Simulation summary

decomposition of chemisorbed or physisorbed Ti(NH)Br to surface-bound TiNBr and H on N/Ti-terminated TiN(100)
functional: r2SCAN+rVV10//rev-vdW-DF2
remark: the same calculation in rev-vdW-DF2 missed its lab check; the barrier may be too low, as DFT didn't follow the whole path
transition-state energy relative to the adsorbed reactant: 0.97 eV

clean Cu(111), HfCl4 adsorbed on a full inhibitor layer of hexanethiol (bound by HexSH → C6H13S* + ½ H2; 6.1 per nm²), less one molecule per cell,, 1.48 nm² slab cell, gas phase at 10 Pa
functional: transition-state theory on optB88-vdW//r2SCAN+rVV10
remark: not checked against measurements; with estimated vibrations
log10 of the equilibrium fractional coverage by the intact molecule at 250 °C, ignoring reactions: -7.2

monoclinic hafnium dioxide (space group P2$_{1}$/c), ($\mathrm{Li_{i}}$–$\mathrm{C_{O}}$) defect complex, most stable geometry for each charge state
functional: DD-r2SCAN
remark: not checked against measurements
defect relaxation volume in charge state +1 at E$_{F}$ = E$_{VBM}$: 9.9 Å3
V$_{rel}$ (q = +1, E$_{F}$ = CBM): 11.1 Å3
formation energy shift per percent of tensile biaxial (001) strain, q = +1, at E$_{F}$ = E$_{V}$: -31 meV/%
strain sensitivity of the charged-state formation energy at the VBM, q = +1, uniaxial tensile stress along [100], signed per unit tensile strain: 27 meV/%

hydroxylated α-cristobalite SiO$_{2}$(101) with 4.9 single silanols per nm², reaction O-Mo(NtBu)2(NMe2)* + H2O + H2O → O-Mo(NtBu)2(OH)* + HNMe2 + H2O (co-reactant's ligand exchange; following O-H* + Mo(NtBu)2(NMe2)2 → O-Mo(NtBu)2(NMe2)* + HNMe2; the grafted Mo is bonded to one O of the surface), in-plane supercell area 1.63 nm²
functional: ωB97M-V//r2SCAN+rVV10
remark: r2SCAN+rVV10 missed its lab check on barriers
ΔE‡ (from the adsorbed state): 0.10 eV
relative energy of the transition state (zero = separated reactants): -0.58 eV
reverse activation energy from the adsorbed products: 0.84 eV
overall energy barrier including desorption (largest rise from any state to a later one): 1.63 eV

otherwise clean Si(001)-2×1, with its top layer of Ge, reaction GeH2* → Ge* + H2(g) (elimination from an adsorbed fragment; the group's H leaves with one of its own H atoms) bridging neighbouring atoms of two dimers in one row (Ge and Ge), 2.36 nm² cell
functional: transition-state theory on HSE06-D3(BJ)//r2SCAN+rVV10
remark: not checked against measurements; other bonds change too; the surface rearranged as it relaxed
log k (base 10, s⁻¹), 400 °C: 5.0
log k (base 10, s⁻¹), 600 °C: 7.0
log k (base 10, s⁻¹), 800 °C: 8.2
log k (base 10, s⁻¹), 1000 °C: 9.0

Al(CH$_{3}$CH(CH$_{2}$)CH$_{3}$)2Cp(ads) on aluminum/iridium-terminated IrAl(110)
functional: optB88-vdW//rev-vdW-DF2
remark: the same calculation in rev-vdW-DF2 missed its lab check
energy of formation from gaseous Al(CH$_{3}$CH(CH$_{2}$)CH$_{3}$)2Cp: -3.00 eV
formation energy (reference species: Al(s), CH$_{4}$(g), H$_{2}$(g)): 7.66 eV

MeSH adsorbed on bare Ru(0001), coverage 0.99 per nm², intact
functional: r2SCAN+rVV10
remark: at best metastable, as a reacted form is lower in r2SCAN+rVV10
Q$_{Bader}$(adsorbate), net: 0.01 e
ΔΦ$_{ads}$: -1.05 eV

rearranged form of bare C54-TiSi2(001), after adsorbing 0.6 Cl per nm², 1.57 nm² slab cell
functional: r2SCAN+rVV10
remark: a rebuilt layer, which a real surface needn't reach; from a provisional projection
average ICOHP of the Cl-Ti bonds for added Cl coordinated to 2 Ti: -2.80 eV
average covalent bond order ICOBI between Cl and Ti for newly added Cl bonded to 2 Ti: 0.45

low-density amorphous InGaZnO$_{4}$ (4.75 g/cm³), Zn atom (bonded to 3 O; 3.20 Å from the defect) at interstitial H (charge +1; as a hydroxyl; nearest metals Ga at 2.4 Å, Zn at 2.5 Å, Zn at 2.7 Å, Zn at 2.7 Å and Zn at 3.2 Å)
functional: r²SCAN
remark: such values missed their lab check; a learned potential made the glass
nuclear quadrupole coupling constant C_Q of ⁶⁷Zn: 56.6 MHz
η$_{Q}$: 0.13

native oxide of tungsten, modeled as amorphous WO$_{3}$ with 4.1 OH per nm², inhibitor layer of trimethoxy(propyl)silane (bound by Si(nPr)(OMe)3 + H* → SiC5H13O2* + CH4O), in-plane cell area 1.46 nm²
functional: HSE06-D3(BJ)//r2SCAN+rVV10
remark: r2SCAN+rVV10 missed its lab check on layers' densities and losses; one patch of a glass that a learned potential made
θ$_{sat}$, until sites run out or further molecules gain over 1.0 eV less than the first: 2.0 molecules per nm²

gaseous CF3CO⁻, singlet, anion of: trifluoroacetyl radical
functional: ωB97X-D3(BJ)
ZPE correction: 0.522 eV
ω$_{min}$ (harmonic): 66 1/cm
max. harmonic vib. freq.: 1652 1/cm

reaction SiClI3* → SiClI2* + I* on Si-terminated ZrSi2(021) (axes c < a < b)
functional: RPBE//rev-vdW-DF2
remark: the path may rise further; only an estimate, as no saddle converged; the top lies below the separated reactants or products
transition-state energy relative to the gas-phase reactant: 0.27 eV